compound & symmetry & theory & remark & photon energy at which the direct absorption coefficient reaches 1 μm⁻¹ [eV] & theoretical E$_{onset}$ − E$_g$ [eV] & photon energy at which the direct absorption coefficient reaches 10 μm⁻¹ [eV] & α$_{dir}$(589 nm) [per μm] & ideal solar cell efficiency for a 0.5 μm thick absorber with direct absorption only [%] \\
\hline
TlU(PO4)2 & P-3m1 & r2SCAN+U shifted to the HSE06 gap & - & 4.09 & 0.22 & 4.22 & 0.00 & 0.0 \\
tetragonal GaOF & P4$_1$2$_1$2 & r2SCAN shifted to the HSE06 gap & - & 5.47 & 0.39 & 6.45 & 0.00 & 0.0 \\
CsSiF5 & Imm2 & r2SCAN shifted to the HSE06 gap & - & 9.64 & 0.81 & 10.88 & 0.00 & 0.0 \\
K3Sm2ErSe6 & C2/m & r2SCAN+rVV10 shifted to the HSE06 gap & 4f levels left out & 3.40 & 0.73 & 3.52 & 0.00 & 1.4 \\